Simulation summary

## t-ZrO₂, (100) surface plane, 7.2 Å film
PBEsol results
conduction band minimum below the vacuum level: 2.47 eV
lab value: ZrO2 (phase not stated): electron affinity = 2.07 eV

## ordered Hf₀.₅Zr₀.₅O₂ [Pmmn, No. 59], (100) surface plane, 5.4 Å film
PBE0@PBE results
conduction band minimum below the vacuum level: 1.16 eV

## W2MoS6 [Cm], sheet, 2 layers
PBEsol results
remark: doubtful
conduction band minimum below the vacuum level: 3.88 eV

## β-AlGaO₃, (100) surface plane, 11.9 Å film
r2SCAN results
conduction band minimum below the vacuum level: 3.34 eV

## Ge2SSe, sheet
PBEsol results
conduction band minimum below the vacuum level: 3.38 eV

## 1T-SnSe2 [P-3m1], sheet, 1 layer
PBE+D3(BJ) results
conduction band minimum below the vacuum level: 5.20 eV
lab value: SnSe2 (P-3m1): electron affinity = 5.18 eV (n-type)

## ordered Mg₀.₂Zn₀.₈S [I4̄, No. 82], (100) surface plane, 17.1 Å film
r2SCAN+rVV10 results
conduction band minimum below the vacuum level: 4.21 eV

## 2H-AlP, (101̄0) surface plane, 16.7 Å film
PBE results
conduction band minimum below the vacuum level: 3.88 eV

## ferroelectric LiTaO3 [R3c], (11-20) surface, 7.7 Å film
PBEsol results
conduction band minimum below the vacuum level: 3.97 eV

## MoSeTe [P-3m1], sheet, 2 layers
rev-vdW-DF2 results
conduction band minimum below the vacuum level: 3.77 eV

## As2O3 [P21/c], sheet, 1 layer
HSE06@PBE results
conduction band minimum below the vacuum level: 1.85 eV

## InKTe₂ [I4/mcm, No. 140], (101) surface plane, 11.1 Å film
HSE06 results
conduction band minimum below the vacuum level: 3.26 eV